Q: What does PBEsol+D3(BJ) give for Mg2In (Immm)?
A: The density of states N(E) averaged over approximately EF ± 0.2 eV is 0.360 states/eV per atom and the average electron speed at the Fermi level is 10.50 10⁵ m/s.

Q: What does DFT-r2SCAN give for chalcopyrite AgTlSe2 (I-42d)?
A: The wavenumber of the lowest-lying optical phonon at the Brillouin zone centre (negative if imaginary) is 23.92 1/cm.

Task: estimate the optB86b-vdW result for tetragonal LaAuGa₂Al₄ (#123).
Answer: density of states N(E) averaged over approximately EF ± 0.2 eV 0.244 states/eV per atom

Q: What does PET-MAD-S 1.6 (machine-learned potential) give for monoclinic Ba₂SrSnSe₃S (#6)?
A: The enthalpy of formation is -1.89 eV per atom.